* K2LiTe2 in C2/m, monoclinic: r²SCAN+rVV10 m*_DOS (electrons) 1.3 m₀, conduction band effective density of states N_c at 300 K 3.8e+19 cm^-3, energy separation between the two lowest conduction bands 1.09 eV, effective mass (holes) 1.3 m₀, DOS effective mass m*_DOS (holes) 1.9 m₀, N_V (300 K) 6.8e+19 cm^-3
* Sr2FeNbO6 in P4/mmm, tetragonal: r²SCAN+U m*_DOS (electrons) 2.5 m₀, conduction band effective density of states N_c at 300 K 1e+20 cm^-3, spacing of the two lowest conduction bands in the spin channel of the CBM 0.04 eV, effective mass (holes) 1.1 m₀, DOS effective mass m*_DOS (holes) 3.9 m₀, N_V (300 K) 1.9e+20 cm^-3
* DyTmAg2Se4 in Cmm2, orthorhombic: r2SCAN m*_DOS (electrons) 0.47 m₀, conduction band effective density of states N_c at 300 K 8.2e+18 cm^-3, energy separation between the two lowest conduction bands 0.21 eV, effective mass (holes) 0.58 m₀, DOS effective mass m*_DOS (holes) 0.56 m₀, N_V (300 K) 1e+19 cm^-3
* GaPuF6 in R-3m, rhombohedral: r2SCAN m*_DOS (electrons) 8.6 m₀, conduction band effective density of states N_c at 300 K 6.3e+20 cm^-3, spacing of the two lowest conduction bands in the spin channel of the CBM 0.00 eV, energy offset to the CBM of the other spin channel 1.45 eV, DOS effective mass m*_DOS (holes) 29 m₀, N_V (300 K) 3.9e+21 cm^-3
* CaO in Cmcm, orthorhombic: r2SCAN m*_DOS (electrons) 0.56 m₀, conduction band effective density of states N_c at 300 K 1.1e+19 cm^-3, energy separation between the two lowest conduction bands 1.56 eV, effective mass (holes) 1.0 m₀, DOS effective mass m*_DOS (holes) 1.7 m₀, N_V (300 K) 5.3e+19 cm^-3
* KPuMo2O8 in P-3m1: r2SCAN m*_DOS (electrons) 7.6 m₀, conduction band effective density of states N_c at 300 K 5.3e+20 cm^-3, spacing of the two lowest conduction bands in the spin channel of the CBM 0.00 eV, energy offset to the CBM of the other spin channel 0.41 eV, DOS effective mass m*_DOS (holes) 27 m₀, N_V (300 K) 3.5e+21 cm^-3
* Na4CdP2 in R-3m, rhombohedral: r²SCAN+rVV10 m*_DOS (electrons) 0.23 m₀, conduction band effective density of states N_c at 300 K 2.8e+18 cm^-3, energy separation between the two lowest conduction bands 2.30 eV, effective mass (holes) 1.4 m₀, DOS effective mass m*_DOS (holes) 3.5 m₀, N_V (300 K) 1.7e+20 cm^-3
* PbSmInBr6 in P-31c, trigonal: r²SCAN+rVV10 m*_DOS (electrons) 5.2 m₀, conduction band effective density of states N_c at 300 K 3e+20 cm^-3, energy separation between the two lowest conduction bands 0.00 eV, effective mass (holes) 1.4 m₀, DOS effective mass m*_DOS (holes) 1.5 m₀, N_V (300 K) 4.6e+19 cm^-3
* C8H11BF4N6O2 in P-1, triclinic: r²SCAN+rVV10 m*_DOS (electrons) 10 m₀, conduction band effective density of states N_c at 300 K 8.4e+20 cm^-3, energy separation between the two lowest conduction bands 0.27 eV, effective mass (holes) 5.9 m₀, DOS effective mass m*_DOS (holes) 6.4 m₀, N_V (300 K) 4.1e+20 cm^-3
* C18H13BrS in P-1, triclinic: r²SCAN+rVV10 m*_DOS (electrons) 9.2 m₀, conduction band effective density of states N_c at 300 K 7.1e+20 cm^-3, energy separation between the two lowest conduction bands 0.06 eV, effective mass (holes) 7.4 m₀, DOS effective mass m*_DOS (holes) 6.2 m₀, N_V (300 K) 3.9e+20 cm^-3
* Na3LaU2N6 in C2/m: r2SCAN m*_DOS (electrons) 5.8 m₀, conduction band effective density of states N_c at 300 K 3.5e+20 cm^-3, energy separation between the two lowest conduction bands 0.13 eV, effective mass (holes) 1.5 m₀, DOS effective mass m*_DOS (holes) 2.2 m₀, N_V (300 K) 7.9e+19 cm^-3
* FeInF6 in R-3, rhombohedral: r²SCAN+U m*_DOS (electrons) 20 m₀, conduction band effective density of states N_c at 300 K 2.2e+21 cm^-3, spacing of the two lowest conduction bands in the spin channel of the CBM 0.00 eV, effective mass (holes) 2.0 m₀, DOS effective mass m*_DOS (holes) 3.8 m₀, N_V (300 K) 1.8e+20 cm^-3
* C8H2O3Br2 in P-1, triclinic: r²SCAN+rVV10 m*_DOS (electrons) 5.9 m₀, conduction band effective density of states N_c at 300 K 3.6e+20 cm^-3, energy separation between the two lowest conduction bands 0.07 eV, effective mass (holes) 3.8 m₀, DOS effective mass m*_DOS (holes) 5.0 m₀, N_V (300 K) 2.8e+20 cm^-3
* LaTeO4F in C2/m: r2SCAN m*_DOS (electrons) 1.0 m₀, conduction band effective density of states N_c at 300 K 2.5e+19 cm^-3, energy separation between the two lowest conduction bands 0.56 eV, effective mass (holes) 8.1 m₀, DOS effective mass m*_DOS (holes) 10 m₀, N_V (300 K) 8.3e+20 cm^-3
* LaMgCrSnO6 in Pc, monoclinic: r²SCAN+U m*_DOS (electrons) 1.7 m₀, conduction band effective density of states N_c at 300 K 5.6e+19 cm^-3, spacing of the two lowest conduction bands in the spin channel of the CBM 0.00 eV, energy offset to the CBM of the other spin channel 0.44 eV, effective mass (holes) 3.3 m₀, DOS effective mass m*_DOS (holes) 2.4 m₀
* x-Ca2SiO4: r2SCAN m*_DOS (electrons) 0.52 m₀, conduction band effective density of states N_c at 300 K 9.4e+18 cm^-3, energy separation between the two lowest conduction bands 1.05 eV, effective mass (holes) 16 m₀, DOS effective mass m*_DOS (holes) 17 m₀, N_V (300 K) 1.7e+21 cm^-3